Formula & System & Method & Remark & ΔG‡ at 25 °C (maximum rise in G from the reactants or any prior minimum) [kJ mol⁻¹] & per-bond log10 TST rate (rate in s⁻¹) for 1 M etchant at T = 25 °C \\
\hline
aqueous SiCl(OH)$_2$-Cl + F⁻ reaction (Si–Cl scission) & with 3 extra explicit water molecules and 1 M etchant, via an associative route & ωB97M-V/C-PCM//B3LYP-D4 & this method missed its lab check & 26.8 & 8.1 \\